Relaxed structures from a DFT study of the C vacancy at the Si core of the Frank partial of vacancy type in SiC (P63mc)

They can include metastable forms and reference structures, such as a clean host or a free molecule. Learned potentials proposed many of the starting structures, and made any amorphous part.

The defect in the perfect supercell (C383Si384, charge +1, net moment 1 μB), relaxed in r2SCAN:
767
Lattice="15.992 -20.1532 0 15.992 20.1532 0 0 0 12.3107" pbc="T T T"
C 17.777 -15.711 0.017
Si 15.997 -15.105 0.011
C 10.664 -13.23 0.001
C 15.992 -13.227 0.003
C 21.323 -13.225 0.005
Si 14.215 -12.594 0.002
Si 19.549 -12.59 0.005
C 8.886 -10.702 0
C 14.216 -10.703 0.002
C 19.546 -10.7 0.003
Si 10.662 -10.078 0
Si 15.992 -10.075 0.002
Si 21.324 -10.075 0.003
C 10.662 -8.19 0
C 15.992 -8.189 0.002
C 21.323 -8.188 0.001
Si 7.107 -7.558 0
Si 12.438 -7.558 0.001
Si 17.769 -7.556 0.002
Si 23.1 -7.558 0
C 7.106 -5.663 0
C 12.437 -5.664 0.001
C 17.768 -5.663 0.001
Si 5.33 -5.04 -0.001
Si 10.661 -5.04 0.001
Si 15.991 -5.039 0.001
Si 21.322 -5.039 -0.001
C 10.66 -3.151 0.001
C 15.991 -3.151 0
C 5.328 -3.149 -0.001
Si 8.884 -2.52 0.001
Si 14.214 -2.52 0.001
Si 19.545 -2.519 -0.001
C 8.882 -0.625 0.002
C 14.214 -0.625 0.001
C 19.546 -0.625 -0.001
Si 5.331 -0.002 0.002
Si 10.661 -0.001 0.002
Si 15.992 -0.001 0
C 5.323 1.889 0.009
C 10.66 1.887 0.003
C 15.992 1.887 0
Si 7.108 2.521 0.005
Si 12.438 2.518 0.001
Si 17.769 2.518 -0.001
C 7.106 4.414 0.005
C 12.438 4.413 0.001
C 17.77 4.413 -0.001
C 23.102 4.413 -0.001
C 28.433 4.408 0.005
Si 5.334 5.043 0.007
Si 10.662 5.037 0.002
Si 15.993 5.036 0
Si 21.323 5.037 -0.001
Si 26.651 5.037 0
C 10.662 6.926 0.002
C 15.993 6.925 0
C 21.324 6.926 -0.001
Si 8.886 7.558 0.003
Si 14.216 7.556 0
Si 19.546 7.556 -0.001
Si 24.877 7.557 0
C 8.885 9.452 0.002
C 14.216 9.451 -0.001
C 19.547 9.452 -0.001
Si 10.662 10.074 0
Si 21.323 10.075 -0.001
C 21.322 11.965 0
Si 17.79 -17.572 0.076
Si 13.32 -15.105 1.542
C 13.328 -13.224 1.541
C 18.66 -13.219 1.547
Si 11.548 -12.593 1.54
Si 16.883 -12.59 1.545
C 11.55 -10.701 1.54
C 16.881 -10.7 1.542
C 22.211 -10.7 1.542
Si 7.997 -10.078 1.538
Si 13.326 -10.076 1.54
Si 18.659 -10.074 1.542
C 7.996 -8.189 1.539
C 13.327 -8.189 1.54
C 18.657 -8.188 1.541
C 23.988 -8.189 1.539
Si 9.773 -7.558 1.539
Si 15.103 -7.557 1.54
Si 20.435 -7.556 1.54
Si 25.765 -7.559 1.538
C 9.772 -5.663 1.539
C 15.103 -5.663 1.54
C 20.434 -5.663 1.538
C 25.764 -5.664 1.536
Si 7.995 -5.04 1.539
Si 13.326 -5.039 1.54
Si 18.657 -5.039 1.539
Si 23.987 -5.04 1.537
C 7.994 -3.15 1.539
C 13.326 -3.151 1.54
C 18.657 -3.15 1.538
C 23.988 -3.151 1.536
C 29.318 -3.154 1.534
C 2.656 -3.138 1.533
Si 6.218 -2.52 1.539
Si 11.549 -2.52 1.54
Si 16.88 -2.519 1.539
Si 22.21 -2.52 1.537
Si 27.541 -2.521 1.533
C 0.864 -0.573 1.492
C 6.215 -0.623 1.54
C 11.548 -0.625 1.541
C 16.881 -0.625 1.539
C 22.213 -0.625 1.537
C 27.549 -0.621 1.532
Si 2.663 0.003 1.531
Si 7.996 -0.001 1.541
Si 13.326 -0.001 1.54
Si 18.657 -0.001 1.538
Si 23.988 -0.001 1.536
Si 29.324 -0.006 1.532
C 7.993 1.888 1.543
C 13.326 1.887 1.54
C 18.659 1.887 1.538
C 23.994 1.887 1.536
C 29.38 1.888 1.506
Si 9.773 2.519 1.542
Si 15.104 2.518 1.539
Si 20.435 2.519 1.538
Si 25.768 2.519 1.534
C 4.445 4.418 1.548
C 9.772 4.413 1.541
C 15.104 4.413 1.539
C 20.436 4.413 1.538
C 25.768 4.412 1.538
Si 7.998 5.039 1.543
Si 13.327 5.037 1.54
Si 18.658 5.037 1.538
Si 23.988 5.037 1.538
C 7.996 6.926 1.542
C 13.327 6.925 1.539
C 18.659 6.926 1.538
C 23.99 6.925 1.538
Si 6.222 7.56 1.544
Si 11.551 7.556 1.54
Si 16.881 7.556 1.538
Si 22.212 7.557 1.538
C 11.55 9.451 1.539
C 16.881 9.451 1.538
C 22.212 9.452 1.538
Si 7.997 10.076 1.54
Si 13.327 10.074 1.538
Si 18.658 10.074 1.538
C 13.327 11.963 1.537
C 18.657 11.965 1.537
Si 15.103 12.592 1.536
Si 20.433 12.596 1.538
C 15.103 14.49 1.534
C 20.43 14.495 1.537
Si 13.325 15.107 1.535
Si 18.653 15.116 1.536
Si 16.87 17.641 1.517
Si 15.157 -17.571 1.592
C 15.111 -15.711 1.555
Si 18.67 -15.097 1.562
C 2.669 1.891 1.567
Si 4.456 2.528 1.551
C 16.012 -18.263 3.093
Si 17.784 -17.624 3.107
C 17.774 -15.734 3.091
Si 16.004 -15.097 3.1
C 10.664 -13.228 3.078
C 15.995 -13.219 3.085
C 21.324 -13.225 3.084
Si 14.215 -12.591 3.082
Si 19.55 -12.588 3.087
C 8.886 -10.702 3.078
C 14.216 -10.7 3.08
C 19.547 -10.698 3.082
Si 10.661 -10.076 3.079
Si 15.992 -10.075 3.081
Si 21.325 -10.075 3.081
C 10.661 -8.189 3.078
C 15.992 -8.188 3.08
C 21.323 -8.188 3.079
Si 7.107 -7.558 3.077
Si 12.438 -7.557 3.079
Si 17.769 -7.556 3.079
Si 23.1 -7.557 3.078
C 7.106 -5.662 3.077
C 12.437 -5.663 3.079
C 17.768 -5.663 3.078
C 23.099 -5.663 3.076
Si 5.329 -5.039 3.077
Si 10.661 -5.039 3.078
Si 15.991 -5.039 3.079
Si 21.322 -5.039 3.077
Si 26.652 -5.041 3.074
C 10.66 -3.151 3.079
C 15.991 -3.151 3.078
C 21.323 -3.15 3.076
C 26.654 -3.15 3.072
C 5.326 -3.148 3.076
Si 3.551 -2.518 3.075
Si 8.884 -2.52 3.079
Si 14.214 -2.52 3.079
Si 19.545 -2.519 3.077
Si 24.876 -2.52 3.074
C 3.543 -0.62 3.072
C 8.882 -0.624 3.08
C 14.214 -0.625 3.079
C 19.547 -0.625 3.077
C 24.881 -0.624 3.073
C 30.208 -0.623 3.068
Si 5.329 -0.001 3.078
Si 10.661 -0.001 3.08
Si 15.992 -0.001 3.078
Si 21.323 -0.001 3.076
Si 26.656 -0.002 3.072
Si 31.978 0.003 3.067
C 5.33 1.889 3.087
C 10.66 1.887 3.08
C 15.992 1.887 3.078
C 21.326 1.888 3.076
C 26.674 1.887 3.065
Si 7.111 2.52 3.084
Si 12.438 2.518 3.079
Si 17.769 2.518 3.077
Si 23.101 2.519 3.075
Si 28.452 2.525 3.071
C 7.109 4.414 3.083
C 12.438 4.413 3.079
C 17.77 4.413 3.077
C 23.102 4.413 3.076
C 28.437 4.414 3.078
Si 5.337 5.043 3.088
Si 10.662 5.037 3.08
Si 15.992 5.036 3.078
Si 21.323 5.037 3.077
Si 26.654 5.038 3.077
C 10.662 6.926 3.079
C 15.993 6.925 3.077
C 21.324 6.926 3.077
Si 8.886 7.558 3.081
Si 14.216 7.556 3.078
Si 19.547 7.557 3.077
Si 24.877 7.557 3.078
C 8.885 9.452 3.079
C 14.216 9.451 3.077
C 19.547 9.452 3.076
Si 10.662 10.074 3.078
Si 15.993 10.074 3.076
Si 21.323 10.075 3.076
C 10.661 11.963 3.076
C 15.992 11.964 3.075
C 21.322 11.966 3.076
Si 12.438 12.592 3.075
Si 17.769 12.595 3.075
C 12.437 14.489 3.074
C 17.768 14.493 3.074
Si 15.993 15.115 3.07
C 15.992 17.014 3.063
Si 14.213 17.632 3.071
Si 15.103 -17.626 4.628
C 15.108 -15.737 4.625
Si 13.329 -15.111 4.62
Si 18.665 -15.109 4.631
C 13.328 -13.226 4.619
C 18.659 -13.224 4.624
Si 11.549 -12.594 4.618
Si 16.884 -12.589 4.626
C 11.55 -10.702 4.617
C 16.881 -10.699 4.621
C 22.212 -10.7 4.62
Si 7.996 -10.078 4.616
Si 13.326 -10.076 4.619
Si 18.659 -10.073 4.621
C 7.996 -8.189 4.616
C 13.327 -8.189 4.618
C 18.657 -8.187 4.619
C 23.988 -8.189 4.616
Si 9.773 -7.558 4.617
Si 15.103 -7.557 4.619
Si 20.435 -7.556 4.618
Si 25.765 -7.559 4.615
C 9.772 -5.663 4.617
C 15.103 -5.663 4.618
C 20.434 -5.663 4.616
C 25.765 -5.663 4.613
Si 7.995 -5.04 4.617
Si 13.326 -5.039 4.618
Si 18.657 -5.039 4.617
Si 23.987 -5.04 4.614
C 13.325 -3.151 4.617
C 18.657 -3.15 4.616
C 23.988 -3.151 4.613
C 29.318 -3.151 4.609
C 2.664 -3.149 4.613
C 7.993 -3.15 4.617
Si 6.218 -2.52 4.616
Si 11.549 -2.52 4.618
Si 16.88 -2.519 4.617
Si 22.21 -2.52 4.614
Si 27.54 -2.522 4.611
C 0.888 -0.622 4.599
C 6.214 -0.624 4.617
C 11.548 -0.625 4.619
C 16.88 -0.625 4.617
C 22.213 -0.625 4.614
C 27.544 -0.625 4.61
Si 2.666 0 4.617
Si 7.995 -0.001 4.619
Si 13.326 -0.001 4.618
Si 18.657 -0.001 4.616
Si 23.989 -0.002 4.612
Si 29.317 -0.004 4.61
C 2.671 1.89 4.634
C 7.994 1.888 4.622
C 13.325 1.887 4.618
C 18.659 1.888 4.616
C 23.996 1.887 4.61
C 29.327 1.888 4.61
Si 4.449 2.522 4.629
Si 9.774 2.519 4.62
Si 15.104 2.518 4.617
Si 20.435 2.519 4.615
Si 25.773 2.519 4.609
C 4.445 4.416 4.625
C 9.773 4.413 4.619
C 15.104 4.413 4.617
C 20.436 4.413 4.615
C 25.77 4.412 4.615
Si 7.999 5.039 4.622
Si 13.327 5.036 4.617
Si 18.658 5.037 4.616
Si 23.989 5.037 4.615
C 7.997 6.926 4.62
C 13.327 6.925 4.617
C 18.659 6.926 4.616
C 23.99 6.925 4.616
Si 6.222 7.56 4.622
Si 11.551 7.556 4.618
Si 16.881 7.556 4.616
Si 22.212 7.557 4.616
C 11.55 9.451 4.617
C 16.881 9.451 4.615
C 22.212 9.452 4.615
Si 7.997 10.076 4.618
Si 13.328 10.074 4.616
Si 18.658 10.075 4.615
C 13.327 11.964 4.614
C 18.657 11.965 4.614
Si 15.104 12.594 4.612
Si 20.434 12.595 4.615
C 15.104 14.493 4.609
C 20.433 14.491 4.615
Si 13.326 15.111 4.611
Si 18.657 15.113 4.614
Si 16.881 17.633 4.607
C 26.653 -3.152 6.149
C 30.207 -0.627 6.146
Si 26.651 -0.004 6.149
C 26.657 1.886 6.15
Si 28.428 2.519 6.149
C 12.438 14.489 6.149
Si 15.992 15.11 6.148
C 15.991 17.001 6.144
Si 14.214 17.629 6.147
Si 15.99 20.148 6.142
C 15.996 -18.268 6.156
Si 17.772 -17.632 6.168
C 17.771 -15.739 6.165
Si 15.996 -15.112 6.166
C 10.663 -13.228 6.156
C 15.993 -13.228 6.162
C 21.324 -13.226 6.161
Si 14.216 -12.594 6.159
Si 19.549 -12.592 6.163
C 8.885 -10.702 6.155
C 14.216 -10.702 6.158
C 19.546 -10.7 6.16
Si 10.661 -10.077 6.156
Si 15.992 -10.076 6.16
Si 21.324 -10.076 6.159
C 10.661 -8.19 6.156
C 15.992 -8.19 6.158
C 21.323 -8.188 6.156
Si 7.108 -7.558 6.155
Si 12.438 -7.558 6.157
Si 17.769 -7.556 6.157
Si 23.1 -7.558 6.155
C 7.107 -5.663 6.155
C 12.437 -5.664 6.156
C 17.768 -5.663 6.156
C 23.099 -5.663 6.153
Si 5.331 -5.04 6.154
Si 10.661 -5.04 6.156
Si 15.991 -5.039 6.156
Si 21.322 -5.039 6.154
Si 26.652 -5.042 6.151
C 10.659 -3.151 6.156
C 15.991 -3.151 6.156
C 21.323 -3.151 6.153
C 5.329 -3.15 6.155
Si 3.554 -2.521 6.153
Si 8.883 -2.52 6.156
Si 14.214 -2.52 6.156
Si 19.545 -2.519 6.154
Si 24.875 -2.521 6.151
C 3.552 -0.624 6.155
C 8.881 -0.624 6.158
C 14.214 -0.625 6.156
C 19.546 -0.625 6.154
C 24.877 -0.626 6.151
Si 5.331 -0.001 6.158
Si 10.66 -0.001 6.158
Si 15.992 -0.001 6.156
Si 21.323 -0.001 6.153
C 5.33 1.888 6.166
C 10.658 1.887 6.16
C 15.992 1.887 6.156
C 21.326 1.887 6.152
Si 7.109 2.52 6.162
Si 12.438 2.518 6.158
Si 17.77 2.518 6.155
Si 23.102 2.519 6.151
C 7.108 4.414 6.16
C 12.438 4.413 6.157
C 17.77 4.413 6.155
C 23.103 4.413 6.154
C 28.434 4.412 6.156
Si 5.335 5.04 6.163
Si 10.662 5.037 6.158
Si 15.993 5.036 6.155
Si 21.324 5.037 6.154
Si 26.654 5.038 6.155
C 10.662 6.925 6.157
C 15.993 6.925 6.155
C 21.325 6.926 6.155
Si 8.886 7.557 6.159
Si 14.216 7.556 6.155
Si 19.547 7.556 6.154
Si 24.877 7.557 6.155
C 8.885 9.451 6.157
C 14.216 9.451 6.154
C 19.547 9.452 6.154
Si 10.662 10.074 6.155
Si 15.993 10.074 6.153
Si 21.323 10.075 6.154
C 10.661 11.963 6.154
C 15.992 11.964 6.152
C 21.323 11.964 6.154
Si 12.438 12.593 6.152
Si 17.769 12.594 6.153
C 17.769 14.49 6.152
Si 15.096 -17.635 7.685
C 15.105 -15.746 7.704
Si 13.328 -15.115 7.697
Si 18.662 -15.113 7.701
C 13.328 -13.23 7.697
C 18.658 -13.228 7.701
Si 11.55 -12.596 7.695
Si 16.881 -12.599 7.702
C 11.551 -10.703 7.695
C 16.88 -10.706 7.7
C 22.212 -10.701 7.697
Si 7.997 -10.078 7.694
Si 13.327 -10.078 7.697
Si 18.657 -10.076 7.698
C 7.996 -8.189 7.694
C 13.327 -8.191 7.696
C 18.657 -8.189 7.696
C 23.988 -8.189 7.694
Si 9.773 -7.559 7.695
Si 15.103 -7.557 7.696
Si 20.434 -7.557 7.695
Si 25.765 -7.56 7.692
C 9.772 -5.664 7.695
C 15.103 -5.664 7.695
C 20.434 -5.663 7.694
C 25.764 -5.665 7.69
Si 7.996 -5.04 7.694
Si 13.326 -5.039 7.695
Si 18.657 -5.039 7.695
Si 23.987 -5.041 7.691
C 2.665 -3.151 7.691
C 7.994 -3.15 7.695
C 13.325 -3.151 7.695
C 18.657 -3.151 7.694
C 23.987 -3.152 7.69
C 29.317 -3.154 7.685
Si 6.218 -2.52 7.695
Si 11.549 -2.52 7.695
Si 16.88 -2.519 7.694
Si 22.21 -2.52 7.692
Si 27.538 -2.524 7.687
C 0.889 -0.633 7.675
C 6.214 -0.623 7.698
C 11.548 -0.625 7.696
C 16.881 -0.625 7.694
C 22.211 -0.625 7.691
C 27.54 -0.628 7.687
Si 2.665 -0.004 7.693
Si 7.994 -0.001 7.698
Si 13.326 -0.001 7.695
Si 18.658 -0.001 7.693
Si 23.985 -0.003 7.689
Si 29.314 -0.008 7.683
C 2.663 1.886 7.708
C 7.989 1.888 7.703
C 13.326 1.887 7.696
C 18.659 1.887 7.693
C 23.99 1.886 7.691
C 29.319 1.882 7.688
Si 4.441 2.52 7.703
Si 9.771 2.519 7.699
Si 15.104 2.518 7.695
Si 20.436 2.518 7.692
Si 25.763 2.518 7.688
C 4.442 4.413 7.701
C 9.772 4.413 7.698
C 15.104 4.413 7.694
C 20.436 4.413 7.693
C 25.769 4.412 7.693
Si 7.997 5.038 7.699
Si 13.327 5.036 7.695
Si 18.658 5.037 7.693
Si 23.989 5.037 7.693
C 7.996 6.926 7.698
C 13.327 6.925 7.695
C 18.659 6.926 7.693
C 23.99 6.925 7.694
Si 6.222 7.559 7.699
Si 11.551 7.556 7.695
Si 16.881 7.556 7.693
Si 22.212 7.557 7.694
C 11.55 9.451 7.694
C 16.881 9.451 7.692
C 22.212 9.451 7.693
Si 7.997 10.076 7.696
Si 13.327 10.073 7.693
Si 18.658 10.074 7.693
C 13.327 11.963 7.691
C 18.658 11.964 7.692
Si 15.103 12.591 7.69
Si 20.435 12.594 7.693
C 15.103 14.488 7.687
C 20.434 14.49 7.693
Si 13.325 15.108 7.688
Si 18.658 15.11 7.691
Si 16.881 17.625 7.681
C 15.999 -18.287 9.217
Si 17.766 -17.633 9.241
C 17.773 -15.744 9.242
Si 15.999 -15.133 9.244
C 10.665 -13.231 9.234
C 15.991 -13.243 9.245
C 21.323 -13.227 9.239
Si 14.216 -12.601 9.236
Si 19.549 -12.592 9.237
C 8.886 -10.703 9.233
C 14.216 -10.707 9.236
C 19.547 -10.7 9.237
Si 10.662 -10.079 9.234
Si 15.992 -10.077 9.236
Si 21.324 -10.076 9.236
C 10.662 -8.191 9.234
C 15.992 -8.19 9.235
C 21.323 -8.188 9.234
Si 7.107 -7.559 9.233
Si 12.438 -7.558 9.234
Si 17.768 -7.557 9.235
Si 23.1 -7.558 9.233
C 7.106 -5.663 9.233
C 12.437 -5.664 9.234
C 17.768 -5.663 9.233
C 23.099 -5.663 9.231
Si 5.33 -5.041 9.232
Si 10.661 -5.04 9.234
Si 15.991 -5.039 9.234
Si 21.322 -5.039 9.232
Si 26.651 -5.044 9.228
C 10.66 -3.151 9.234
C 15.991 -3.151 9.233
C 21.323 -3.151 9.231
C 26.651 -3.155 9.226
C 5.328 -3.149 9.233
Si 3.553 -2.521 9.231
Si 8.884 -2.52 9.234
Si 14.214 -2.52 9.234
Si 19.545 -2.52 9.232
Si 24.873 -2.522 9.229
C 3.547 -0.621 9.237
C 8.882 -0.625 9.236
C 14.214 -0.625 9.234
C 19.546 -0.625 9.232
C 24.873 -0.627 9.228
C 30.204 -0.632 9.222
Si 5.328 -0.002 9.238
Si 10.661 -0.002 9.235
Si 15.992 -0.001 9.233
Si 21.322 -0.002 9.231
Si 26.645 -0.006 9.224
C 5.312 1.888 9.25
C 10.659 1.887 9.236
C 15.992 1.887 9.233
C 21.325 1.887 9.232
C 26.653 1.884 9.228
Si 7.102 2.52 9.243
Si 12.438 2.518 9.235
Si 17.77 2.518 9.232
Si 23.101 2.518 9.231
Si 28.422 2.517 9.218
C 7.105 4.413 9.239
C 12.438 4.413 9.234
C 17.77 4.413 9.232
C 23.102 4.412 9.232
C 28.436 4.407 9.236
Si 5.333 5.039 9.239
Si 10.662 5.037 9.236
Si 15.993 5.036 9.233
Si 21.323 5.037 9.232
Si 26.654 5.036 9.234
C 10.662 6.925 9.235
C 15.993 6.925 9.233
C 21.325 6.925 9.232
Si 8.886 7.557 9.236
Si 14.216 7.556 9.233
Si 19.546 7.556 9.232
Si 24.877 7.556 9.233
C 8.885 9.451 9.235
C 14.216 9.451 9.232
C 19.547 9.451 9.232
Si 10.662 10.074 9.233
Si 15.993 10.073 9.231
Si 21.323 10.075 9.232
C 10.661 11.963 9.231
C 15.992 11.963 9.23
C 21.323 11.964 9.232
Si 12.438 12.591 9.23
Si 17.769 12.592 9.23
C 12.437 14.487 9.227
C 17.768 14.488 9.23
Si 15.991 15.105 9.225
C 15.989 16.997 9.221
Si 14.211 17.623 9.222
Si 15.988 20.131 9.202
Si 15.078 -17.713 10.728
C 0.89 -0.641 10.736
C 15.121 -15.8 10.803
Si 13.329 -15.134 10.781
Si 18.664 -15.105 10.772
C 13.336 -13.244 10.775
C 18.658 -13.224 10.777
Si 11.553 -12.602 10.773
Si 16.882 -12.593 10.776
C 11.553 -10.707 10.773
C 16.881 -10.702 10.775
C 22.211 -10.701 10.775
Si 7.996 -10.078 10.772
Si 13.327 -10.078 10.773
Si 18.658 -10.075 10.775
C 7.996 -8.189 10.772
C 13.327 -8.191 10.773
C 18.657 -8.189 10.774
C 23.988 -8.189 10.772
Si 9.773 -7.558 10.772
Si 15.103 -7.557 10.773
Si 20.434 -7.557 10.773
Si 25.765 -7.56 10.77
C 9.772 -5.664 10.773
C 15.103 -5.664 10.773
C 20.434 -5.663 10.771
C 25.765 -5.664 10.769
Si 7.995 -5.04 10.772
Si 13.326 -5.039 10.773
Si 18.657 -5.039 10.772
Si 23.987 -5.041 10.77
C 2.665 -3.153 10.769
C 7.994 -3.15 10.773
C 13.326 -3.151 10.773
C 18.657 -3.151 10.771
C 23.988 -3.151 10.769
C 29.313 -3.157 10.761
Si 6.219 -2.52 10.772
Si 11.549 -2.52 10.773
Si 16.88 -2.519 10.772
Si 22.21 -2.52 10.77
Si 27.534 -2.529 10.764
C 6.216 -0.624 10.774
C 11.549 -0.625 10.774
C 16.881 -0.625 10.772
C 22.212 -0.625 10.77
C 27.53 -0.634 10.761
Si 2.66 -0.005 10.776
Si 7.996 -0.001 10.775
Si 13.327 -0.001 10.773
Si 18.657 -0.001 10.771
Si 23.987 -0.003 10.769
Si 29.296 -0.022 10.751
C 2.608 1.889 10.813
C 7.992 1.887 10.777
C 13.326 1.887 10.773
C 18.659 1.887 10.771
C 23.992 1.886 10.77
C 29.302 1.866 10.767
Si 4.429 2.525 10.794
Si 9.773 2.519 10.775
Si 15.104 2.518 10.772
Si 20.435 2.518 10.771
Si 25.766 2.518 10.769
C 4.439 4.414 10.781
C 9.772 4.413 10.775
C 15.104 4.413 10.772
C 20.436 4.413 10.771
C 25.768 4.411 10.772
Si 7.997 5.039 10.776
Si 13.327 5.036 10.773
Si 18.658 5.037 10.771
Si 23.988 5.037 10.771
C 7.996 6.926 10.775
C 13.327 6.925 10.772
C 18.659 6.926 10.771
C 23.99 6.925 10.771
Si 6.222 7.559 10.776
Si 11.551 7.556 10.773
Si 16.881 7.556 10.771
Si 22.212 7.557 10.771
C 11.55 9.451 10.772
C 16.881 9.451 10.771
C 22.212 9.452 10.771
Si 7.997 10.076 10.773
Si 13.327 10.073 10.771
Si 18.658 10.074 10.771
C 13.326 11.963 10.769
C 18.657 11.964 10.77
Si 15.103 12.591 10.768
Si 20.435 12.593 10.771
C 15.102 14.487 10.766
C 20.434 14.49 10.771
Si 13.323 15.105 10.765
Si 18.658 15.108 10.768
Si 16.88 17.61 10.756
Si 31.934 -0.056 12.221
C 23.099 -5.663 12.309
Si 26.652 -5.043 12.308
C 21.323 -3.151 12.309
C 26.653 -3.152 12.307
Si 3.553 -2.52 12.307
Si 24.874 -2.521 12.307
C 3.549 -0.622 12.309
C 24.878 -0.626 12.308
C 30.179 -0.641 12.292
Si 21.323 -0.001 12.309
Si 26.651 -0.004 12.305
C 21.325 1.887 12.309
C 26.663 1.885 12.309
Si 23.101 2.518 12.309
Si 28.434 2.519 12.307
Si 15.993 10.073 12.309
C 10.661 11.963 12.309
C 15.992 11.964 12.308
Si 12.438 12.592 12.308
Si 17.769 12.593 12.309
C 12.437 14.488 12.306
C 17.768 14.49 12.307
Si 15.99 15.105 12.305
C 15.987 17 12.298
Si 14.205 17.61 12.3
